W2ReB12 (No. 63) by time-dependent r2SCAN -> TDDFT principal electron energy-loss peak position 26.4 eV
AcCl3 (P63/m) by time-dependent LDA -> TDDFT principal electron energy-loss peak position 24.7 eV
TcRu2B5 (No. 187) by time-dependent LDA -> TDDFT principal electron energy-loss peak position 27.4 eV
KS2Cl7 (No. 2) by time-dependent LDA -> TDDFT principal electron energy-loss peak position 22.2 eV
zincblende MgS by time-dependent LDA -> TDDFT principal electron energy-loss peak position 16.0 eV
WMoBC (No. 63) by time-dependent r2SCAN -> TDDFT principal electron energy-loss peak position 27.1 eV
MgOsB4 (No. 65) by time-dependent LDA -> TDDFT principal electron energy-loss peak position 22.3 eV
ilmenite-type NaMgCl3 by time-dependent LDA -> TDDFT principal electron energy-loss peak position 19.2 eV
Ti2CS (No. 194) by time-dependent LDA -> TDDFT principal electron energy-loss peak position 22.8 eV
NpCl4 (No. 141) by time-dependent LDA -> TDDFT principal electron energy-loss peak position 22.1 eV
Pd5HgIn4 (No. 166) by time-dependent LDA -> TDDFT principal electron energy-loss peak position 19.2 eV
ordered LiBr0.25Cl0.75 (No. 221) by time-dependent LDA -> TDDFT principal electron energy-loss peak position 21.6 eV
RhIrBeB2 (No. 129) by time-dependent LDA -> TDDFT principal electron energy-loss peak position 27.3 eV
W2Os5BeB2 (P4/mbm) by time-dependent LDA -> TDDFT principal electron energy-loss peak position 28.5 eV
TaTc2Si (Fm-3m) by time-dependent LDA -> TDDFT principal electron energy-loss peak position 24.3 eV
Re3B4C (No. 187) by time-dependent LDA -> TDDFT principal electron energy-loss peak position 28.6 eV
W3OsAl2Si6 (No. 123) by time-dependent LDA -> TDDFT principal electron energy-loss peak position 21.6 eV
Li2SeCl6 (No. 162) by time-dependent LDA -> TDDFT principal electron energy-loss peak position 22.5 eV
Ru3Be (No. 129) by time-dependent LDA -> TDDFT principal electron energy-loss peak position 29.3 eV
VW4 (No. 87) by time-dependent LDA -> TDDFT principal electron energy-loss peak position 25.2 eV
CsGdS2 (No. 166) by time-dependent LDA -> TDDFT principal electron energy-loss peak position 20.2 eV
Mo4Rh3B4 (Fmmm) by time-dependent LDA -> TDDFT principal electron energy-loss peak position 25.8 eV
MgBeS4 (No. 14) by time-dependent LDA -> TDDFT principal electron energy-loss peak position 20.5 eV
Os2BeAl (No. 225) by time-dependent r2SCAN -> TDDFT principal electron energy-loss peak position 24.5 eV
MgSiAsP (No. 24) by time-dependent LDA -> TDDFT principal electron energy-loss peak position 16.0 eV
elpasolite Cs2NaCeCl6 by time-dependent LDA -> TDDFT principal electron energy-loss peak position 22.3 eV
Re4Tc (No. 166) by time-dependent LDA -> TDDFT principal electron energy-loss peak position 28.5 eV
ordered Hf0.2Ti0.8N (No. 166) by time-dependent LDA -> TDDFT principal electron energy-loss peak position 24.1 eV
TcIrPt (Cmcm) by time-dependent r2SCAN -> TDDFT principal electron energy-loss peak position 31.8 eV
zinc-blende SiC by time-dependent r2SCAN -> TDDFT principal electron energy-loss peak position 22.5 eV
MnAlSi (No. 43) by time-dependent LDA -> TDDFT principal electron energy-loss peak position 20.1 eV
EuAgCl4 (No. 88) by time-dependent LDA -> TDDFT principal electron energy-loss peak position 20.2 eV